Computed values

We ran harmonic transition-state theory on optB88-vdW//rev-vdW-DF2 on the reaction AlH(CH3)2* → Al(CH3)2* + H* on Al-terminated θ-CuAl2(001) precovered with 15.7 Al per nm² (slab area 1.46 × 10⁻¹⁴ cm² per cell) (remark: the same calculation in rev-vdW-DF2 missed its lab check on clean surfaces' barriers; the surface itself rearranges) and found that its log10(k1/s⁻¹), forward step, T = 200 °C is 9.4, its log10(k1/s⁻¹), forward step, T = 300 °C is 10.0, its log10(k1/s⁻¹), forward step, T = 400 °C is 10.5, its log10 kb (s⁻¹ per site, unit coverages) at 300 °C is 10.8 and its log10 of the reaction probability per gas-surface collision at 300 °C is 0.0. When atomic O adsorbed on Ni/Si-terminated NiSi(111) precovered with 10.4 O per nm² (slab area 1.16 × 10⁻¹⁴ cm² per cell) is calculated with rev-vdW-DF2 (remark: the surface itself rearranges; the layer rearranges into a lower form than its reference; the layer has a lower arrangement that the search missed; the search may have missed a lower arrangement of the layer; may include a further rebuilding of the surface), the shortest O–Si bond length between adsorbate and surface is 1.62 Å.